According to DFT (r2SCAN), an O atom (neighbours Ga at 1.89 Å (which has 4 O), Ga at 1.91 Å (5 O), Zn at 2.02 Å (4 O); 2.48 Å from the defect) at interstitial H (charge -1; as H on metal; nearest metals Zn at 1.6 Å, Ga at 1.7 Å, Zn at 3.0 Å, Zn at 3.2 Å and Ga at 3.3 Å) in am-InGaZnO₄ (remark: such values missed their lab check; a learned potential made the glass; usually not the lowest form at this charge) has a quadrupole coupling C_Q of ¹⁷O of 5.52 MHz and a field-gradient asymmetry η of 0.12.
At the HSE06 on r²SCAN geometries level, an O atom (bonded to 2 Ga and 1 Zn; 3.61 Å from the defect) at interstitial H (charge -1; as H on metal; nearest metals Ga at 1.5 Å, Zn at 2.6 Å, Ga at 3.0 Å, Ga at 3.0 Å and Ga at 3.1 Å) in non-crystalline In–Ga–Zn oxide with [In]:[Ga]:[Zn] = 1:3:2 (remark: such values missed their lab check; a learned potential made the glass; usually not the lowest form at this charge) shows a quadrupole coupling C_Q of ¹⁷O of 5.07 MHz.